Formula & Case & Theory & F–Al bond length to the surface before the recoil [Å] & Initial Bader charge of the F recoil atom [e] & avg. Bader charge (bonded Al neighbors, pre-kick) [e] \\
\hline
initially bare α-Al2O3(0001), then modified (added HF: 0.7 per nm²) & recoil ejection of F from the surface, kick along the outward normal to the F atom, which has 1 F-Al bond to the surface and is outermost, 1.37 nm² cell at 0 K & DFT-r2SCAN & 1.66 & -0.86 & 2.49 \\